First-principles data

Formula	Case	Theory	Remark	Result
cluster of 3 Ru atoms on a 1L h-BN sheet	lowest in energy among the heaped or upright isomers	r2SCAN+rVV10	-	minimum intra-cluster Ru-Ru bond length 2.33 Å; shortest bond length to surface N 2.26 Å; total Bader charge of the cluster 0.22 e; net Hirshfeld spin moment of the cluster 6.0 Bohr magnetons; cluster adhesion energy referenced to the unrelaxed gas-phase cluster in its supported shape (positive means bound) 1.36 eV
a 6-atom Ru cluster on bare cubic TaN(100), distorted	lowest flat-lying form	GGA-PBEsol	a soft, vacancy-free slab, unlike the real crystal	minimum intra-cluster Ru-Ru bond length 2.47 Å; shortest bond length to surface N 1.97 Å; total Bader charge of the cluster -1.72 e; net Hirshfeld spin moment of the cluster 0.0 Bohr magnetons; cluster adhesion energy referenced to the unrelaxed gas-phase cluster in its supported shape (positive means bound) 17.10 eV
ruthenium cluster containing 5 atoms, supported on iridium(111)	lowest-energy flat-lying configuration	r2SCAN+rVV10	-	minimum intra-cluster Ru-Ru bond length 2.54 Å; shortest bond length to surface Ir 2.53 Å; total Bader charge of the cluster 0.80 e; net Hirshfeld spin moment of the cluster 0.0 Bohr magnetons; cluster adhesion energy referenced to the unrelaxed gas-phase cluster in its supported shape (positive means bound) 15.35 eV
Ru3 cluster adsorbed on clean alpha-Al₂O₃(0001)	lowest in energy among the heaped or upright isomers	r2SCAN+rVV10	-	minimum intra-cluster Ru-Ru bond length 2.31 Å; shortest bond length to surface O 2.11 Å; total Bader charge of the cluster -0.04 e; net Hirshfeld spin moment of the cluster 6.0 Bohr magnetons; cluster adhesion energy referenced to the unrelaxed gas-phase cluster in its supported shape (positive means bound) 3.84 eV
a 2-atom Ru cluster on bare TiC(100)	lowest heaped or upright form	r2SCAN+rVV10	-	minimum intra-cluster Ru-Ru bond length 2.24 Å; shortest bond length to surface C 2.02 Å; total Bader charge of the cluster 0.14 e; net Hirshfeld spin moment of the cluster 2.3 Bohr magnetons; cluster adhesion energy referenced to the unrelaxed gas-phase cluster in its supported shape (positive means bound) 3.52 eV
Ru_6 cluster on the clean W-terminated WC(0001) surface	lowest in energy among the heaped or upright isomers	r2SCAN+rVV10	-	minimum intra-cluster Ru-Ru bond length 2.42 Å; shortest bond length to surface W 2.49 Å; total Bader charge of the cluster -2.02 e; net Hirshfeld spin moment of the cluster 4.4 Bohr magnetons; cluster adhesion energy referenced to the unrelaxed gas-phase cluster in its supported shape (positive means bound) 19.59 eV
cluster of 3 Ru atoms on Si(111) terminated by a single H on each top Si atom	putative ground state, reactive adsorption included	r2SCAN+rVV10	it reacts with the surface, and a lower structure may well be missing	minimum intra-cluster Ru-Ru bond length 2.85 Å; shortest bond length to surface H 1.77 Å; net Hirshfeld spin moment of the cluster 0.0 Bohr magnetons; cluster adhesion energy referenced to the unrelaxed gas-phase cluster in its supported shape (positive means bound) 12.48 eV
5-atom Ru cluster on the bare GaN(101̄0) surface	lowest-energy flat-lying configuration	r2SCAN+rVV10	-	minimum intra-cluster Ru-Ru bond length 2.26 Å; shortest bond length to surface N 1.88 Å; total Bader charge of the cluster 0.38 e; net Hirshfeld spin moment of the cluster 2.2 Bohr magnetons; cluster adhesion energy referenced to the unrelaxed gas-phase cluster in its supported shape (positive means bound) 9.23 eV
6-atom ruthenium cluster supported on monolayer SnS₂ in the 1T phase	lowest in energy among the heaped or upright isomers	r2SCAN+rVV10	-	minimum intra-cluster Ru-Ru bond length 2.35 Å; shortest bond length to surface S 2.19 Å; total Bader charge of the cluster 1.40 e; net Hirshfeld spin moment of the cluster 5.3 Bohr magnetons; cluster adhesion energy referenced to the unrelaxed gas-phase cluster in its supported shape (positive means bound) 11.77 eV
ruthenium cluster containing 4 atoms, supported on cobalt(0001)	lowest-energy flat-lying configuration	RPBE	its magnetic state differs between methods	minimum intra-cluster Ru-Ru bond length 2.37 Å; shortest bond length to surface Co 2.43 Å; total Bader charge of the cluster -0.28 e; net Hirshfeld spin moment of the cluster 2.4 Bohr magnetons; cluster adhesion energy referenced to the unrelaxed gas-phase cluster in its supported shape (positive means bound) 8.60 eV
a 4-atom Ru cluster on bare RuAl(110)	lowest heaped or upright form	GGA-PBEsol	-	minimum intra-cluster Ru-Ru bond length 2.27 Å; shortest bond length to surface Ru 2.38 Å; total Bader charge of the cluster -1.27 e; net Hirshfeld spin moment of the cluster 0.0 Bohr magnetons; cluster adhesion energy referenced to the unrelaxed gas-phase cluster in its supported shape (positive means bound) 11.62 eV
Ru2 cluster adsorbed on clean alpha-MoO₃(010)	lowest-energy flat-lying configuration	r2SCAN+rVV10	-	minimum intra-cluster Ru-Ru bond length 2.25 Å; shortest bond length to surface O 1.95 Å; total Bader charge of the cluster 1.39 e; net Hirshfeld spin moment of the cluster 0.0 Bohr magnetons; cluster adhesion energy referenced to the unrelaxed gas-phase cluster in its supported shape (positive means bound) 5.88 eV
ruthenium cluster containing 6 atoms, supported on rhodium(111)	lowest-energy flat-lying configuration	GGA-PBEsol	-	minimum intra-cluster Ru-Ru bond length 2.48 Å; shortest bond length to surface Rh 2.51 Å; total Bader charge of the cluster 0.49 e; net Hirshfeld spin moment of the cluster 0.0 Bohr magnetons; cluster adhesion energy referenced to the unrelaxed gas-phase cluster in its supported shape (positive means bound) 18.08 eV
Ru_3/TiO₂(110) (rutile, clean surface)	lowest in energy among the heaped or upright isomers	r2SCAN+rVV10	depends on the slab's thickness	minimum intra-cluster Ru-Ru bond length 2.34 Å; shortest bond length to surface O 2.16 Å; total Bader charge of the cluster 0.72 e; net Hirshfeld spin moment of the cluster 6.0 Bohr magnetons; cluster adhesion energy referenced to the unrelaxed gas-phase cluster in its supported shape (positive means bound) 4.59 eV
a 4-atom Ru cluster on bare monoclinic ZrO2(-111)	lowest flat-lying form	r2SCAN+rVV10	-	minimum intra-cluster Ru-Ru bond length 2.28 Å; shortest bond length to surface O 2.02 Å; total Bader charge of the cluster 0.31 e; net Hirshfeld spin moment of the cluster 5.8 Bohr magnetons; cluster adhesion energy referenced to the unrelaxed gas-phase cluster in its supported shape (positive means bound) 5.87 eV
3-atom Ru cluster on TiN(111) terminated by a complete NH layer at the positions of the next N layer	lowest-energy flat-lying configuration	r2SCAN+rVV10	its magnetic state differs between methods; an idealized termination; the flat form isn't level	minimum intra-cluster Ru-Ru bond length 2.24 Å; shortest bond length to surface N 2.01 Å; total Bader charge of the cluster 0.63 e; net Hirshfeld spin moment of the cluster 4.2 Bohr magnetons; cluster adhesion energy referenced to the unrelaxed gas-phase cluster in its supported shape (positive means bound) 3.26 eV
a 2-atom Ru cluster on α-cristobalite SiO2(101) with 4.9 F per nm²	lowest flat-lying form	r2SCAN+rVV10	-	minimum intra-cluster Ru-Ru bond length 2.10 Å; shortest bond length to surface F 2.75 Å; total Bader charge of the cluster 0.13 e; net Hirshfeld spin moment of the cluster 4.0 Bohr magnetons; cluster adhesion energy referenced to the unrelaxed gas-phase cluster in its supported shape (positive means bound) 0.49 eV
6-atom Ru cluster on the bare AlN(101̄0) surface	lowest in energy among the heaped or upright isomers	r2SCAN+rVV10	the program warned about an electronic state	minimum intra-cluster Ru-Ru bond length 2.24 Å; shortest bond length to surface N 2.23 Å; total Bader charge of the cluster -0.50 e; net Hirshfeld spin moment of the cluster 0.1 Bohr magnetons; cluster adhesion energy referenced to the unrelaxed gas-phase cluster in its supported shape (positive means bound) 9.14 eV
4-atom Ru cluster on the bare RuO₂(110) surface	lowest-energy flat-lying configuration	GGA-PBEsol	the slab's magnetism may be an artefact	minimum intra-cluster Ru-Ru bond length 2.22 Å; shortest bond length to surface O 1.95 Å; total Bader charge of the cluster 1.63 e; net Hirshfeld spin moment of the cluster 1.7 Bohr magnetons; cluster adhesion energy referenced to the unrelaxed gas-phase cluster in its supported shape (positive means bound) 9.63 eV
2-atom Ru cluster on the bare ZrN(100) surface	lowest-energy flat-lying configuration	r2SCAN+rVV10	-	minimum intra-cluster Ru-Ru bond length 2.78 Å; shortest bond length to surface N 1.94 Å; total Bader charge of the cluster -1.38 e; net Hirshfeld spin moment of the cluster 0.4 Bohr magnetons; cluster adhesion energy referenced to the unrelaxed gas-phase cluster in its supported shape (positive means bound) 8.03 eV
ruthenium cluster containing 3 atoms, supported on platinum(111)	lowest-energy flat-lying configuration	r2SCAN+rVV10	the program warned about an electronic state; its magnetic state differs between methods	minimum intra-cluster Ru-Ru bond length 2.50 Å; shortest bond length to surface Pt 2.57 Å; total Bader charge of the cluster 0.95 e; net Hirshfeld spin moment of the cluster 6.6 Bohr magnetons; cluster adhesion energy referenced to the unrelaxed gas-phase cluster in its supported shape (positive means bound) 9.24 eV
a 6-atom Ru cluster on graphene	lowest flat-lying form	r2SCAN+rVV10	-	minimum intra-cluster Ru-Ru bond length 2.30 Å; shortest bond length to surface C 2.10 Å; total Bader charge of the cluster 1.13 e; net Hirshfeld spin moment of the cluster 5.9 Bohr magnetons; cluster adhesion energy referenced to the unrelaxed gas-phase cluster in its supported shape (positive means bound) 2.90 eV
a 3-atom Ru cluster on bare β-Si3N4(0001)	lowest flat-lying form	r2SCAN+rVV10	the surface is metastable, as it has a lower form	minimum intra-cluster Ru-Ru bond length 2.38 Å; shortest bond length to surface N 1.92 Å; total Bader charge of the cluster 0.49 e; net Hirshfeld spin moment of the cluster 1.9 Bohr magnetons; cluster adhesion energy referenced to the unrelaxed gas-phase cluster in its supported shape (positive means bound) 10.77 eV
3-atom ruthenium cluster supported on monolayer PtSe₂ in the 1T phase	lowest in energy among the heaped or upright isomers	r2SCAN+rVV10	-	minimum intra-cluster Ru-Ru bond length 2.35 Å; shortest bond length to surface Se 2.31 Å; total Bader charge of the cluster 0.51 e; net Hirshfeld spin moment of the cluster 3.3 Bohr magnetons; cluster adhesion energy referenced to the unrelaxed gas-phase cluster in its supported shape (positive means bound) 4.26 eV
ruthenium cluster containing 4 atoms, supported on copper(100)	lowest-energy flat-lying configuration	r2SCAN+rVV10	-	minimum intra-cluster Ru-Ru bond length 2.36 Å; shortest bond length to surface Cu 2.56 Å; total Bader charge of the cluster -0.17 e; net Hirshfeld spin moment of the cluster 5.6 Bohr magnetons; cluster adhesion energy referenced to the unrelaxed gas-phase cluster in its supported shape (positive means bound) 10.28 eV
4-atom Ru cluster on the bare IrO₂(110) surface	lowest-energy flat-lying configuration	r2SCAN+rVV10	the thin slab distorts	minimum intra-cluster Ru-Ru bond length 2.20 Å; shortest bond length to surface O 2.04 Å; total Bader charge of the cluster 1.89 e; net Hirshfeld spin moment of the cluster 4.3 Bohr magnetons; cluster adhesion energy referenced to the unrelaxed gas-phase cluster in its supported shape (positive means bound) 11.54 eV
a 6-atom Ru cluster on bare wurtzite ZnO(10-10)	lowest flat-lying form	r2SCAN+rVV10	the flat form isn't level	minimum intra-cluster Ru-Ru bond length 2.25 Å; shortest bond length to surface O 1.89 Å; total Bader charge of the cluster 0.62 e; net Hirshfeld spin moment of the cluster 0.0 Bohr magnetons; cluster adhesion energy referenced to the unrelaxed gas-phase cluster in its supported shape (positive means bound) 7.80 eV
Ru(0001)-supported Ru2 cluster	lowest-energy flat-lying configuration	r2SCAN+rVV10	-	minimum intra-cluster Ru-Ru bond length 2.53 Å; shortest bond length to surface Ru 2.34 Å; total Bader charge of the cluster -0.07 e; net Hirshfeld spin moment of the cluster 0.0 Bohr magnetons; cluster adhesion energy referenced to the unrelaxed gas-phase cluster in its supported shape (positive means bound) 8.46 eV